Simulation summary

[PBEsol] Cu1 Ga2 Zn1 (space group #63), -3% equibiaxial strain in (010): density of states within about 0.2 eV of the Fermi energy = 0.270 states/eV per atom, elastic strain energy = 12.02 meV atom⁻¹, average in-plane stress (tensile positive) = -3.905 GPa
[HSE06] Al1 Cu4 Y5 (space group #123): density of states within about 0.2 eV of the Fermi energy = 0.502 states/eV per atom
[BEEF-vdW] Bi1 La3 Se2 (space group #164), +1.5% equibiaxial strain in (0001): density of states within about 0.2 eV of the Fermi energy = 0.644 states/eV per atom, elastic strain energy = 3.124 meV atom⁻¹, average in-plane stress (tensile positive) = 1.083 GPa
[HSE06] Ta2NbGa2 (space group P4/mbm): density of states within about 0.2 eV of the Fermi energy = 0.255 states/eV per atom, Voigt–Reuss–Hill shear modulus = 115.3 GPa, Young's modulus (Voigt–Reuss–Hill average) = 289.1 GPa, elastic stiffness c11 = 328.5 GPa, elastic stiffness c12 = 135.2 GPa, elastic stiffness c13 = 135.4 GPa
[HSE06] ordered Mg₀.₅Zn₀.₅La₂Ag (space group #166), keeping the MgSc₄Ag₂Zn lattice: density of states within about 0.2 eV of the Fermi energy = 0.656 states/eV per atom, elastic stiffness c11 = 200.8 GPa, elastic stiffness c12 = 133.4 GPa, elastic stiffness c13 = 96.99 GPa, elastic stiffness c33 = 222.8 GPa, elastic stiffness c44 = 13.33 GPa
[r²SCAN] Ba1 In4 Sb2 (space group #12), shear strain of +0.75% between the [001] and [010] directions: density of states within about 0.2 eV of the Fermi energy = 0.260 states/eV per atom
[MS-B86bl] Cr3 Ge2 V3 (space group #155): density of states within about 0.2 eV of the Fermi energy = 0.489 states/eV per atom
[r²SCAN] Zr3NbAl2C2 (space group P3m1), +2% biaxial strain in the (0001) plane, other dimensions held: density of states within about 0.2 eV of the Fermi energy = 0.364 states/eV per atom, elastic strain energy = 13.33 meV atom⁻¹, average in-plane stress (tensile positive) = 6.243 GPa
[SCAN] lead(IV) sulfide (PbS₂) (space group #225): density of states within about 0.2 eV of the Fermi energy = 1.517 states/eV per atom, avg. Fermi velocity vF = 3.135 10⁵ m/s
[PBEsol] Mg4RhHg2Ag (space group R-3m): density of states within about 0.2 eV of the Fermi energy = 0.341 states/eV per atom
[r²SCAN] Cd4 Ge3 Sr1 (space group #123): density of states within about 0.2 eV of the Fermi energy = 0.200 states/eV per atom, Voigt–Reuss–Hill shear modulus = 20.27 GPa, Young's modulus (Voigt–Reuss–Hill average) = 54.11 GPa, elastic stiffness c11 = 75.92 GPa, elastic stiffness c12 = 42.89 GPa, elastic stiffness c13 = 44.18 GPa
[PBEsol] Al4 Ga1 Pt1 (space group #123): density of states within about 0.2 eV of the Fermi energy = 0.262 states/eV per atom